formula	space group	system	method	remark	result
clean Ge(001)-(2×1) surface	-	reaction Pb (adatom) + Ge (top layer) → Pb (top layer) + Ge (adatom) (an adatom's exchange into the top layer), cell cross-section 2.56 nm² parallel to the surface	r²SCAN+rVV10	-	ZPE correction to Ea 0.00 eV; zero-point vibrational contribution to the energy of reaction 0.00 eV
amorphous mixed oxide of indium, gallium and zinc in the atomic proportions 1:3:6	-	O atom (neighbours Zn at 1.92 Å (which has 4 O), Zn at 1.97 Å (4 O), Ga at 2.03 Å (5 O), In at 2.23 Å (6 O)), defect-free, melt-quenched sample 5, broadened by 1 eV, energy scale aligned to the experimental peak of ZnO	r²SCAN with a full core hole	such values missed their lab check; a learned potential made the glass	photon energy at which the O K-edge absorption cross section first reaches 0.25 Mb 532.31 eV; centroid energy of the O K-edge absorption spectrum between 528 and 548 eV 538.62 eV; O K-edge NEXAFS peak position (1st of 2) 534.5 eV; photon energy of O K-edge absorption peak 2 of 2 538.1 eV
RhSi	Pnma	W migration by the vacancy mechanism, on Rh's site, paired with a vacancy of Rh, axes b < a < c	PBEsol on r²SCAN geometries	not checked against measurements	binding energy of the solute–vacancy pair (positive values mean binding) 0.22 eV
CH2CH2I on PF3-precovered Mo(110) (3.6 PF3/nm²)	-	1.12 nm² of surface per periodic cell	r²SCAN+rVV10//rev-vdW-DF2	the same calculation in rev-vdW-DF2 missed its lab check on clean surfaces	formation energy taking CH4(g), HI(g) and H2(g) as reference states -0.25 eV
freestanding Hf0.5Zr0.5O2 membrane with (011) faces and 8 cation layers, derived from the polar oIII polymorph (Pca2_1)	-	c-axis polarization, plane-by-plane Hf/Zr alternation, top and bottom each with 2 × (2 F in place of one O) per 37 Å² cell	r²SCAN on r²SCAN+rVV10 geometries	not checked against measurements; includes the effect of the field from its faces' net charge; the bare film is only metastable	reaction energy relative to the bare film per O replaced by 2 F, consuming HF and releasing H2O (negative if favorable) -2.457 eV
HfO2/Si(001)	-	Hf atom (bonded to 5 O at 1.95 to 2.19 Å; 3.7 Å from the defect's centre; 2.4 Å into the amorphous HfO2 from the interface) at a Si dangling bond (backed by three Si) (charge 0; spin moment 1 μB; 0.7 Å into the Si from the interface) in a stack	HSE06 ΔSCF	atoms' shifts narrowly missed their lab check; one small model of the interface; the mean of any spin-split line; includes a move of the unpaired electrons, which photoemission may not show; the frozen core made Hf's shifts 21% too large in test molecules	Hf 4f BE shift (reference: mean peak position inside the amorphous HfO2, defect absent) 0.11 eV
splitting of chemisorbed AlHF2 into adsorbed AlHF and a fluorine adatom on Al-terminated NiAl(100)	-	-	r²SCAN+rVV10//rev-vdW-DF2	the same calculation in rev-vdW-DF2 missed its lab check	transition-state energy relative to the adsorbed reactant 0.58 eV; transition-state energy referenced to the vapour-phase reactant -2.31 eV
amorphous Ga-Zn-O with Ga:Zn = 1:1	-	O atom (bonded to 3 Ga and 1 Zn at 1.92 to 2.10 Å), undefected host, quenched structure no. 3	r²SCAN with semicore states	such values missed their lab check; a learned potential made the glass	nuclear quadrupole coupling constant C_Q of ¹⁷O -3.05 MHz
H-elimination step cyclo[CH(O)CHCHCH2CHCH]* → cyclo[CH(O)CHCHCHCHCH]* + H* on an Ir(100) slab	-	-	harmonic transition-state theory on RPBE//rev-vdW-DF2	-	log10 of the forward rate constant in s⁻¹ at 200 °C 6.9; log10 of the forward rate constant in s⁻¹ at 300 °C 8.0; log10 of the forward rate constant in s⁻¹ at 400 °C 8.9; log₁₀(k_−1/s⁻¹), reverse step, per site with θ = 1 for each reacting adsorbate, T = 300 °C 4.3
Lu/Ta co-substituted rutile TiO2 (1 Lu and 1 Ta per 16 f.u., each replacing one Ti)	-	lowest-energy configuration found, relaxed to zero stress, space group Cm	r²SCAN+rVV10	not checked against measurements; the rutile cell can't hold a distortion that may lower it	ECN of Lu 6; maximum displacement d_max of Lu from its ideal site 0.05 angstrom; average Ta bond length 1.977 angstrom; minimum Ta bond distance d_min 1.948 angstrom; ECN of Ta 6; maximum displacement d_max of Ta from its ideal site 0.01 angstrom
α-cristobalite SiO2(101) with 4.9 single silanols per nm²	-	band of the bend of CH bonded to two C and Ru (mixed with the skeletal bend at CH bonded to two C and Ru; the 6th highest in wavenumber of 6 such; 5 modes per cell) at the reacting site after the step O-H* + RuCpEt(CO)2 → O-Ru(C5H5)(CO)2* + C2H6, 1.6 nm² cell	r²SCAN+rVV10	the product may have lower forms	weight of the assigned motion in the band 74 %
c-Si	-	Te at a substitutional site neighboring Te at a substitutional site, charge +1, spin 1/2, about C3v symmetry, nucleus: Si with 3 Si at 2.33 to 2.34 Å and 1 Te at 2.57 Å, with the most spin, mean of 3 alike	r²SCAN on HSE06 geometries	probably depends on the cell's size	spin-up minus spin-down electron count in the atom's Voronoi cell 0.086 electrons
the gas-phase reaction In(CF3)Cl2 → InCl2 + CF3	-	-	a collision-limit estimate on r²SCAN-D4//PBE0-D3(BJ)	not checked against measurements	upper bound on log10(k∞/s⁻¹) at 200 °C -3.8; upper bound on log10(k∞/s⁻¹) at 300 °C 0.1; upper bound on log10(k∞/s⁻¹) at 400 °C 2.9
splitting of chemisorbed Al(C2H5)2F into adsorbed Al(C2H5)2 and a fluorine adatom on Al-terminated Ni2Al3(10-11)	-	-	rev-vdW-DF2	-	r(Al···F) of the scissile bond in the transition structure 2.73 angstrom; modulus of the imaginary harmonic frequency of the transition structure on a rigid slab 103 cm⁻¹; net Bader charge of the adsorbate at the transition state -1.36 e; ZPVE correction to the forward barrier height -0.01 eV
hexagonal wurtzite Al0.75Sc0.25N with compensating cation and N vacancies at sublattice site fractions of 2.08% and 2.08% respectively	-	σ = 0, Al35Sc12N47 SQS (one configuration), lowest path found for P reversal of 48 f.u., no constraint on the path	r²SCAN+rVV10	-	transition-state cell volume normalised by the number of cation sites 22.66 Å³; c/a ratio at the transition state 1.527; calculated band gap Eg (at the transition state) 2.01 eV
Si2Cl6 adsorbed on Si-terminated PtSi(011) (axes b < a < c) precovered with 3.8 CH3 per nm²	-	1.58 nm² of surface per periodic cell	rev-vdW-DF2	-	longest Cl–Si bond in the adsorbed species 2.05 angstrom; adsorbate Si–Si bond length 2.34 angstrom
zinc-blende InP	-	In-site Cd neighboring In-site Cd, q = -1, S = 1/2, approximately C_2v symmetry	HSE06	probably depends on the cell's size	total spin-up minus spin-down population of the Cd atoms 0.06 electrons; total spin-up minus spin-down population of the In atoms 0.01 electrons; total spin-up minus spin-down population of the P atoms 0.93 electrons
β-Ga2O3	C2/m	C on O's site next to Ca on Ga's site, charge 0, spin 1/2, on the O site with 3 Ga at a mean 1.91 Å and the Ga site with 6 O at a mean 2.00 Å, about C1 symmetry, nucleus: Ga with 3 O at 1.84 to 1.87 Å and 1 C at 1.95 Å, 1.95 Å from the atom with the most spin	DD-PBE0 on HSE06 geometries	-	⁶⁹Ga quadrupole coupling constant -35.7 MHz; spin-up minus spin-down electron count in the atom's Voronoi cell 0.013 electrons
zinc-blende GaAs	-	As-site N neighboring As-site S, charge 0, spin 1/2, about Cs symmetry, nucleus: Ga with 4 As at 2.45 to 2.47 Å, 4.36 Å from the atom with the most spin, mean of 2 alike	DD-PBE0 on HSE06 geometries	this charge is never the stable one; probably depends on the cell's size; the isotropic part lacks core polarization	⁶⁹Ga isotropic hyperfine coupling 86.0 MHz; Ga-69 dipolar hyperfine constant A_dip (A∥ = A_iso + 2A_dip) 2.39 MHz
reaction TiCl4(NH3)(g) + e⁻ → TiCl3(NH3)(g) + Cl⁻(g)	-	-	CCSD(T)//ωB97X-D3(BJ)	not checked against measurements; some of this molecule's thresholds have a large triples correction	0 K thermochemical limit for the reaction -0.20 eV
GeO2 on Ge(001) (model 2)	-	O dangling bond (backed by one Ge) (charge -1; 4.4 Å into the amorphous GeO2 from the interface; nearest its centre are O at 0.0 Å, Ge at 1.7 Å and Ge at 1.9 Å) in a stack	PBEsol on HSE06 geometries	atoms' shifts narrowly missed their lab check; one small model of the interface	defect-induced O 1s core-level binding-energy shift without final-state effects, for an individual atom 0.0 Å from the defect centre -0.58 eV; defect-induced Ge 2p core-level binding-energy shift without final-state effects, for an individual atom 1.7 Å from the defect centre -0.37 eV; defect-induced Ge 2p core-level binding-energy shift without final-state effects, for an individual atom 1.9 Å from the defect centre -1.07 eV; defect-induced O 1s core-level binding energy shift (initial-state approximation, single atom at 2.5 Å from the defect centre, lower-valued of 2 groups there) -1.50 eV; defect-induced O 1s BE shift without final-state effects (one atom 2.5 Å from the defect center, higher signed value of the 2 site types there) -1.16 eV; defect-induced Ge 2p core-level binding-energy shift without final-state effects, for an individual atom 2.8 Å from the defect centre -0.77 eV
SiH(NMe2)3 adsorbed on bare TiN(111), ending in Ti	-	coverage 1.08 per nm², reacted: split into SiC6H18N3 (on Ti) and H (on Ti), 1 Si-H bond opened	rev-vdW-DF2	the same calculation in r2SCAN+rVV10 missed its lab check; other products may be lower	adsorption energy with surface reaction, referenced to the gas-phase molecule (exothermic negative) -3.75 eV
SiH3CH3* → CH3* + SiH3* on tetragonal MoSi2(112) (Si-terminated) with 5.6 I/nm² preadsorbed	-	1.24 nm² of surface per periodic cell	optB88-vdW//rev-vdW-DF2	the same calculation in rev-vdW-DF2 missed its lab check on clean surfaces' barriers; the barrier may be far too high, as the path may not begin at the reactant's lowest pose; the surface itself rearranges; the layer rearranges into a higher form than its reference, and a lower one may exist; the search may have missed a lower arrangement of the layer; the clean surface was searched harder than the layer; it binds differently on the clean surface	ΔETS relative to the clean surface (gas-phase reference for both) 1.03 eV
amorphous mixed oxide of indium, gallium and zinc in the atomic proportions 1:2:1	-	Ga atom (bonded to 6 O; 3.78 Å from the defect) at interstitial H (charge -1; as H on metal; nearest metals Zn at 1.6 Å, Zn at 1.8 Å, Zn at 2.9 Å, In at 3.3 Å and Ga at 3.5 Å)	LAK on r²SCAN geometries	such values missed their lab check; a learned potential made the glass; usually not the lowest form at this charge; includes a lasting rearrangement of the glass	⁷¹Ga quadrupolar coupling constant C_Q -9.0 MHz
wurtzite AlN	P63mc	S on N's site next to Sc on Al's site, in its lowest form at each charge	DD-r²SCAN	not checked against measurements	relaxation volume in charge state 0 20.0 Å³; rate of change of formation energy with (001) in-plane biaxial tensile strain at charge 0 -471 meV/%; strain sensitivity of the defect formation energy under [100] uniaxial tensile stress, signed minimum over orientations (q = 0) -188 meV/%; strain derivative of the defect formation energy for uniaxial stress along [100] (tensile strain positive), charge state 0, maximum over defect orientations -157 meV/%
rutile SnO2	P4_2/mnm	Sn-site Os, lowest-energy configuration for each charge state	DD-r²SCAN	not checked against measurements	relaxation volume at charge +2, Fermi level at the top of the valence band -5.0 Å³; relaxation volume at charge +2, Fermi level at the bottom of the conduction band 12.2 Å³; biaxial strain coefficient of the formation energy ((001) plane, tensile strain positive) in charge state +2, Fermi energy at the valence-band maximum 147 meV/%; dE^f/dε under [100] uniaxial tension, charge state +2, EF = EV 29 meV/%
the aqueous oxidation of the Ga-P bond of Ga(OH)2(H2O)-PH2 (a cluster model of GaP) by H2O2	-	3 further explicit waters, etchant at 1 mol/L, multistep oxidation	ωB97M-V/SMD//B3LYP-D4	this method missed its lab check; probably too high, as this functional overestimates saddles with a long O-O bond; includes the metal's uptake of water; the metal may hold too few waters	electronic energy of the third transition state relative to the separated reactants (P-O forms, Ga-P breaks, O-O breaks and H transfer) 43.9 kJ/mol
sinoite (Si2N2O)	-	Si-site Ni, charge -1, spin 3/2, about C1 symmetry, nucleus: O with 2 Si at 1.62 to 1.63 Å, 4.33 Å from the atom with the most spin	PBEsol on HSE06 geometries	-	¹⁷O isotropic hyperfine coupling constant -0.80 MHz; axial component of the ¹⁷O hyperfine tensor, (A∥ − A_iso)/2 -0.58 MHz; ¹⁷O NQCC -4.85 MHz; spin-up minus spin-down electron count in the atom's Voronoi cell 0.011 electrons
CH3CH2I adsorbed on Ru(0001) precovered with 3.1 Me-amd per nm²	-	1.59 nm² cell, Me-amd: N,N'-dimethylacetamidinate	rev-vdW-DF2	-	Bader charge on the adsorbate (net) -0.17 e; adsorption-induced work function change 0.04 eV; wavenumber of the stiffest harmonic adsorbate mode 3054 cm⁻¹
baddeleyite-type HfO2	-	O-site C neighboring Hf-site W, charge -2, spin 1, on the O site with 4 Hf at a mean 2.20 Å, about C1 symmetry, nucleus: O with 3 Hf at 2.10 to 2.23 Å and 1 W at 2.17 Å, 2.17 Å from the atom with the most spin	HSE06	-	¹⁷O isotropic hyperfine coupling constant -1.43 MHz; axial component of the ¹⁷O hyperfine tensor, (A∥ − A_iso)/2 -2.31 MHz; ¹⁷O NQCC -1.70 MHz; asymmetry parameter of the electric-field-gradient (EFG) tensor 0.25; spin-up minus spin-down electron count in the atom's Voronoi cell 0.053 electrons; atomic p spin population ρp (PAW sphere) 0.012 electrons
gaseous As(OMe)3	-	name: trimethoxyarsine	G0W0@ωB97X-D3(BJ)//ωB97X-D3(BJ)	-	vertical ionization energy from occupied level 1 (counted from the HOMO, degenerate levels as one) 9.9 eV; vertical ionization energy from occupied level 2 (counted from the HOMO, degenerate levels as one) 10.7 eV; vertical ionization energy from occupied level 3 (counted from the HOMO, degenerate levels as one) 11.2 eV; vertical ionization energy from occupied level 4 (counted from the HOMO, degenerate levels as one) 11.7 eV; vertical ionization energy from occupied level 5 (counted from the HOMO, degenerate levels as one) 12.2 eV; vertical ionization energy from occupied level 6 (counted from the HOMO, degenerate levels as one) 13.3 eV
amorphous Y2O3	-	reaction Y-O + NH3 → Y-NH2 + H-O of one molecule with one Y-O bond, at one 2.21 Å bond picked as typical, with the attacked Y bonded to 6 O, and the leaving O to 4 Y at angles of 94°, 106° and 132° to the bond	r²SCAN on r²SCAN+rVV10 geometries	barely checked against measurements; a learned potential made the glass; other bonds change too; probably about 0.2 eV too low, to judge by coupled cluster on molecules; the search is unsure in glasses with a metal; the highest of 2 saddles; the attacked bond doesn't fully break; includes a lasting rearrangement of the glass	reaction barrier measured from the free molecule and the empty glass 2.22 eV